Simulation summary

| Crystal | Space group | Method | Electronic specific heat coefficient γ [mJ/(mol K²)] |
|---|---|---|---|
| Al6LiTi | Fm-3m, No. 225 | PBEsol with the coupling to phonons | 6.68 |